{"compound": "magnesium zinc beryllium oxide (MgZn2BeO4)", "space_group": "I-42m, no. 121", "method": "r²SCAN", "elastic shear modulus [GPa]": 61.6, "E-modulus [GPa]": 164, "Poisson's ratio": 0.33, "density ρ [g/cm^3]": 4.58, "bulk modulus [GPa]": 158, "universal anisotropy index A^U": 1.4}
{"compound": "Sc3Rh2Ir", "space_group": "P-3m1", "method": "r²SCAN", "unscreened Drude plasma frequency ħω_p [eV]": 4.07, "lowest plasmon energy [eV]": 11.21, "LSPR quality factor −ε′/ε″ (λ = 633 nm)": 0.73, "fraction of incident sunlight absorbed by an opaque specimen [%]": 39, "luminous transmittance of a 10 nm thick film [%]": 46, "spectral extent of optical hyperbolicity [eV]": 0.00}